DFT results

| compound | symmetry | method | ε′(633 nm) | imaginary permittivity ε″ at 633 nm |
|---|---|---|---|---|
| SrRh₄As₂ | P4₂/mnm | r²SCAN | -8.3 | 28 |